Σ5 (210)[001] symmetric tilt GB in CsCl-type RuAl with Al on Ru sites, with 0.84 solute atoms per square nanometre
functional: r2SCAN meta-GGA
shortest Al-Ru distance: 2.47 Å
shortest Al-Al distance: 2.55 Å
expansion normal to the boundary, relative to the clean one: -0.02 Å

Al at the (20-21)[1-210] symmetric tilt grain boundary in hcp Ru, substituting for Ru, 4.18 solute atoms per nm²
functional: r2SCAN meta-GGA
shortest Al-Ru distance: 2.65 Å
shortest Al-Al distance: 2.70 Å
Bader charge of the Al solute: 1.71 e
expansion normal to the boundary, relative to the clean one: 0.03 Å